DFT results

Crystal & System & Theory & Remark & Mean energy change per solute atom on segregation from its lowest-energy site in bulk NiSi (negative if trapped) [eV] \\
\hline
C at the asymmetric 104° grain boundary (2 -3 5)/(-1 0 -1) in MnP-type NiSi & lowest arrangement found, 3.16 solute atoms per nm² & PBEsol & not checked against measurements; the solute changed the boundary's structure; a lower structure may exist; may depend on the cell's size & -2.08 \\